| Crystal | Symmetry | System | Method | Remark | net magnetization [μB/atom] |
|---|---|---|---|---|---|
| CdCoOS | P4/nmm | (100) surface, 11.2 Å film | HSE06 hybrid DFT | doubtful: the run may have ended in a false, metastable or unconverged electronic or spin state | 0.55 |
| tetragonal NbNiSi2(100) | P4/nmm | 7.1 Å thick | HISS | - | 0.25 |
| CoMnVS4 | Cm | - | r2SCAN meta-GGA | doubtful | 0.10 |
| monoclinic MgCr5Te3Se5 | Cm | - | optB88-vdW | - | 1.14 |
| NaLiMnI3Br | P1 | - | HSE06 hybrid DFT | - | 0.71 |
| tetragonal Co4Ga3Ge(110) | P4/mmm | 8.0 Å thick | HSE06 hybrid DFT | - | 0.67 |
| tetragonal Fe4IrAl5(110) | P4/mmm | 4.1 Å thick | r2SCAN meta-GGA | - | 1.04 |
| LiVSi2O6 | C2/c | (001) surface, 9.9 Å film | r2SCAN meta-GGA | - | 0.20 |
| CoCu4 | - | (0001)-oriented slab, parent-cubic {111} orientation, with a thickness of about 10 Å | DFT (PBEsol) | - | 0.29 |
| tetragonal Rb2NaMnF6(100) | I4/mmm | 11.7 Å thick | DFT (PBEsol) | - | 0.40 |
| half-Heusler TmAuSn(110) | - | 4.7 Å thick | PBEsol+SOC | - | 0.41 |
| Pd3NiZn2 | Cmmm | (010) surface, 19.0 Å film | DFT (PBEsol) | - | 0.04 |
| tetragonal Fe4Ni5(100) | I4/mmm | 7.5 Å thick | HISS | - | 1.88 |
| RuNi5 | Pmmn | - | DFT (PBEsol) | - | 0.43 |
| MnCoGe | Pnma | (001) surface, 14.0 Å film | r2SCAN meta-GGA | - | 1.45 |
| CoCu8 | I4/mmm | (110) surface, 10.6 Å film | HSE06 hybrid DFT | - | 0.22 |
| Ti2Rh3 | - | (001)-oriented slab, thickness ≈ 8 Å, Co substituted for the outermost Rh | r²SCAN+SOC | doubtful | 0.20 |
| Rb3NiO2 | P42/mnm | (100) surface, 6.2 Å film | HSE06 hybrid DFT | doubtful | 0.17 |
| tetragonal Ni7Al | I4/mmm | - | PBEsol+SOC | - | 0.32 |
| tetragonal Sc3CoIn2 | P4/mmm | - | r2SCAN meta-GGA | - | 0.11 |
| BaSr | - | (10-10)-oriented slab, thickness ≈ 11 Å, Eu substituted for the outermost Ba | LDA+U | - | 1.21 |
| Ca2VO4 | - | (010)-oriented slab, ≈14-Å-thick layer, indices in the ordered crystal's lattice basis | BEEF-vdW | - | 0.14 |
| tetragonal Mg3VRh4(110) | P4/mmm | 6.5 Å thick | HSE06 hybrid DFT | doubtful | 0.26 |
| Ta3Nb2Fe | Cmmm | (100) surface, 9.0 Å film | r²SCAN+rVV10 | - | 0.20 |